DFT results

[PW91] ReSSe, ultrathin sheet: theoretical Eg = 0.00 eV